{"formula": "MoWS2Se2", "sg": "P-6m2", "xc": "PBE", "remark": "doubtful: it includes the strain energy of another functional's geometry", "energy of formation [eV per atom]": -0.7}
{"formula": "Ba2ZrGeO6", "sg": "Amm2", "xc": "PBE0@PBE", "calculated smallest direct gap [eV]": 4.851}
{"formula": "Nb2CAs MAX phase", "xc": "PBEsol", "density of states within about 0.2 eV of the Fermi level [states/eV per atom]": 0.362}
{"formula": "ordered SnTe0.5S0.5", "sg": "P4/mmm", "xc": "r2SCAN", "volume [Å³ per atom]": 29}
{"formula": "CuP2SbSe6", "sg": "P-31c", "case": "+0.8% biaxial strain in the (11-20) plane", "xc": "PBE0", "calculated band gap [eV]": 2.2}
{"formula": "ScVGe4", "sg": "F222", "case": "-1% biaxial strain parallel to (010)", "xc": "PBE", "calculated band gap [eV]": 0.0}
{"formula": "Lu2Ge2O7", "sg": "Fd-3m", "case": "lattice fixed to that of Lu2Zr2O7", "xc": "PBEsol", "Poisson's ratio (Hill average)": 0.204, "longitudinal speed of sound in a polycrystal [km/s]": 5.109, "transverse speed of sound in a polycrystal [km/s]": 3.115, "elastic Debye temperature [K]": 440.4}
{"formula": "CoNi2Si6", "sg": "I4/mmm", "case": "+1% biaxial strain in the (110) plane, other dimensions held", "xc": "PBE", "calculated band gap [eV]": 0.0}
{"formula": "SiC", "sg": "P3m1", "xc": "PBEsol", "lowest optical phonon at the zone centre (negative if imaginary) [cm⁻¹]": 177.7}
{"formula": "AgInHf2O6", "sg": "P4/mmm", "xc": "PBE", "energy of formation [eV per atom]": -2.1}
{"formula": "P5Br2", "sg": "R-3m", "case": "lattice fixed to that of P5I2", "xc": "PBE+D3(BJ)", "density of states within about 0.2 eV of the Fermi level [states/eV per atom]": 0.570}
{"formula": "ordered Zn0.5Hg0.5S", "sg": "P-4m2", "case": "lattice fixed to that of CdHgS2", "xc": "HSE06@PBE", "calculated band gap [eV]": 1.2}